Simulation summary

HISS gives P on O's site in monoclinic HfO2 (P21/c) (on the O site with 3 Hf neighbours at a mean 2.08 Å, net spin 0 μB at charge +3 and 1 μB at charge +2, in a metastable form at charge +3) (remark: it has rearranged away from the named sites; one charge is never the lowest (negative U); one vibration describes it poorly; the host also self-traps holes; such values missed their lab check) a PL FWHM (0 K, hole capture, initial charge +2) of 0.42 eV.